DFT results

Compound & Symmetry & Case & Theory & Remark & Result \\
\hline
rock salt SnTe(110) & Fm$\bar{3}$m & 4.5 Å thin film & DFT (r2SCAN) & - & ⟨d$_{NN}$⟩ 2.956 Å; film thickness measured between the outermost atomic centers 2.024 Å; minimum nearest-neighbour distance 2.956 Å \\
ordered Mg$_{0.5}$Cd$_{0.5}$F$_{2}$ & Cmmm & substitutional oxygen on the fluorine site (O$_{F}$) (4-fold site), 12.5% O-doped, +1.5% (010) epitaxial strain ({110} in tetragonal indexing) & HSE06@PBE & doubtful & calculated widest DOS gap near the Fermi level E$_{F}$ 3.420 eV \\
Al$_{3}$Ga$_{2}$InN$_{6}$ & Cm & neutral indium-on-gallium antisite (In$_{Ga}$) (site 2 of 2), 36-atom cell, chemical potentials of the pure elements & DFT (PBE) & - & formation enthalpy 1.3 eV \\
Sn3PbSe2S2 & P4/mmm & - & DFT (LDA) & - & compression modulus 65 GPa \\
Sn$_{2}$Ge$_{2}$SSe$_{3}$ & R3m & neutral tin-on-sulfur antisite (Sn$_{S}$), 32-atom cell, chemical potentials of the pure elements & SevenNet-l3i5 (machine-learned potential) & - & formation enthalpy 1.5 eV \\
ordered Sc$_{0.75}$Al$_{0.25}$N(11$\bar{2}$0) & R$\bar{3}$m & 4.7 Å thin film & DFT (PBE) & - & electron affinity χ 3.3 eV \\
frankdicksonite (BaF$_{2}$) & - & substitutional potassium on the barium site (K$_{Ba}$), 1 out of 8 & DFT (PBE) & - & total magnetization of the cell 1 μ_B; maximum atom-resolved spin moment 0.097 μ_B \\
RuRhO4 & P21/c & (001) surface, 5.1 Å film & DFT (PBE) & - & E$_{surf}$ 1.2 J/m^2 \\
Ta$_{2}$ZrC$_{3}$(10$\bar{1}$0) & P$\bar{3}$m1 & 8.3 Å thin film & WC & - & electron work function 4.1 eV \\
NiVF(11$\bar{2}$0) & R3m & 6.6 Å thin film & revPBE & - & density of states N(E) averaged over approximately E$_{F}$ ± 0.2 eV 0.951 states/eV per atom \\
In$_{3}$P$_{2}$As & Imm2 & - & DFT (PBE) & - & compression modulus 57 GPa \\
In$_{8}$Sb$_{3}$PAs$_{4}$ & R3m & - & DFT (PBEsol) & - & ΔH$_{mix}$ relative to In$_{2}$PAs (R3m) and In$_{2}$SbAs (R3m) 9.580 meV atom⁻¹ \\